First-principles data

HSE06 predicts that a neutral hafnium antisite on the silicon site (Hf_Si) (site 1 of 8) in Hf₂TiNbSi₈ in No. 6 (simulation box of 24 atoms) has a near-Fermi-level density of states (DOS, window half-width ≈ 0.4 eV) of 0.302 states/eV per atom.